Computed values

crystal & symmetry & case & experimental value & theory & remark & result \\
\hline
monoclinic PbTi₂O₆ & #12 & - & - & DFT-r2SCAN & - & κL along the highest-κ direction at 300 K (r2SCAN, BTE) 7.16 W m⁻¹ K⁻¹ \\
tetragonal La₄TaN₅ & #79 & - & - & r2SCAN, for the best-conducting or the mean polarisation & - & lowest plasmon energy for the most conductive or the average polarisation 1.58 eV \\
triclinic Ag₂CdSiTeSe₃ & #1 & (100)-oriented surface & - & DFT-r2SCAN & - & surface energy per unit area 0.28 J/m² \\
tetragonal Cu₂GaBS₄ & #82 & - & - & DD-RSH-CAM with spin-orbit coupling & - & calculated bandgap difference (lowest direct − fundamental, DD-RSH-CAM) 0.00 eV \\
NaBa2O & Cmme & - & - & rev-vdW-DF2 & - & magnetic moment per atom 0.00 μB per atom \\
tetragonal CuMg₂GaSe₄ & #121 & - & - & HSEsol & - & average volume per atom 23.6 Å3/atom \\
trigonal V₂C & #164 & - & V2C (phase not stated): formation enthalpy = -146 kJ/mol (298 K) & DFT-r2SCAN & - & formation energy -0.54 eV/atom \\
tetragonal ordered Ta₀.₅Nb₀.₅O₂ & #80 & (100)-oriented surface & - & DFT-r2SCAN & - & surface energy per unit area 1.34 J/m² \\
tetragonal TbCuSn₂ & #129 & - & - & Meep, on r2SCAN & - & contrast of the reticle's dense line/space pattern 92.6 %; mask-induced best-focus difference between two pitches 11.0 nm \\
InAs2Te4 & R-3m & - & - & Meep, on r2SCAN+rVV10 & - & wire-grid polarisation extinction ratio for 193 nm light 11.5 dB; wire-grid polarizer transmittance at 193 nm 23 % \\
rhombohedral Sn₃Te₄ & #166 & - & - & Boltzmann equation in r2SCAN+rVV10 & - & r2SCAN BTE coherent share of κ_lat at 300 K 5.00 %; mean phonon Γ/ω (r2SCAN, 300 K) 1.9 % \\
triclinic Ag₃Cu₃P₂S₈ & #1 & temperature: 300 & - & DFT-HSE06 & - & κL along the highest-κL direction (BTE, HSE06, 300 K) 0.75 W m⁻¹ K⁻¹; mean phonon thermal conductivity κph at 300 K for isotopically pure material (Boltzmann transport, HSE06) 0.69 W m⁻¹ K⁻¹; HSE06-BTE ratio of four-phonon to total scattering for heat-conducting modes at T = 300 K 20.7 %; Λ50 at 300 K (phonon BTE, HSE06) 44.0 nm; HSE06 lattice thermal conductivity in the a direction at 300 K from the phonon BTE 0.72 W m⁻¹ K⁻¹; lattice thermal conductivity κb at 300 K from HSE06 BTE calculations 0.62 W m⁻¹ K⁻¹ \\
PrSbTe & P4/nmm & - & - & DFT-PBEsol & - & shear elastic modulus 33 GPa; Young's modulus 85 GPa \\
cubic Li₂CuSb & #216 & (331)-oriented surface & - & r2SCAN+rVV10 & may be polar & surface energy per unit area 0.74 J/m² \\
monoclinic ZrNb₅C₄ & #12 & - & - & isotropic Eliashberg theory in r2SCAN & - & Tc (iso. Eliashberg, r2SCAN, incl. any SOC correction) 0.8 K \\
zircon-type GdAsO₄ & - & - & - & HSE06 with independent particles & - & Abbe number from the HSE06 band structure 58.2; HSE06 high-frequency dielectric constant in the independent-particle approximation 3.18 \\
trigonal Ti₈Al₄CN₃ & #164 & - & - & r2SCAN+rVV10 & - & formation energy -1.19 eV/atom \\
orthorhombic Pr₃RuGe₂ & #62 & - & - & DFT-PBEsol & - & K0 71 GPa \\
hexagonal LaCuSi & #194 & (101̄2)-oriented surface & - & DFT-r2SCAN & - & workfunction 3.35 eV \\
orthorhombic LiClO₄ & #63 & (021)-oriented surface & - & r2SCAN+rVV10 & - & surface energy per unit area 0.36 J/m² \\
tetragonal Pr₂PdGa₇ & #115 & (100)-oriented surface & - & DFT-r2SCAN & - & surface energy per unit area 0.97 J/m² \\
Ag2MnGeSe4 & I-4 & - & - & DFT-HSE06 & - & calculated Eg^dir 1.51 eV; calculated band-gap energy (incl. SOC) 1.46 eV \\
orthorhombic CaPtGa & #62 & - & - & DFT-r2SCAN & - & calculated band gap 0.00 eV \\
monoclinic Li₄(OH)₃Cl & #11 & - & - & r2SCAN+rVV10 & - & density 1.61 g/cm^3; ΔE vs. competing phases -2 meV/atom; E_coh per atom 3.88 eV/atom \\